First-principles data

| formula | space group | method | remark | E<sub>mix</sub> (ref. ScAl<sub>2</sub> and ScGa<sub>2</sub>, both Fd-3m) [meV atom⁻¹] |
|---|---|---|---|---|
| ordered ScAl<sub>1.5</sub>Ga<sub>0.5</sub> | No. 166 | DFT (LDA) | doubtful: it includes the strain energy of another functional's geometry | -18.89 |